Computed values

a perfect crystal of fluorite CoSi2, pulled normal to (111) at 0 K with the lateral lattice held and no shear, in its smallest cell, which allows no slip, tension positive | DFT (r2SCAN) | normal stress (at 0% strain) 0.3 GPa | normal stress (at 3% strain) 9.1 GPa | normal stress (at 6% strain) 15.9 GPa | normal stress (at 9% strain) 19.4 GPa | normal stress (at 12% strain) 21.1 GPa | normal stress (at 15% strain) 24.8 GPa
ideal fcc Cu crystal, mode I loading normal to (551̄) at 0 K, fixed cross-section, no shear, slip suppressed by the minimum cell size, tension positive | DFT (r2SCAN) | normal stress (at 18% strain) 20.6 GPa | normal stress (at 21% strain) 21.4 GPa | normal stress (at 24% strain) 21.9 GPa | normal stress (at 27% strain) 22.0 GPa | normal stress (at 27.75% strain) 22.0 GPa | normal stress (at 28.5% strain) 22.0 GPa